Task: estimate the r2SCAN result for AuAlO2 in P3m1.
Answer: ΔEf -1.52 eV per atom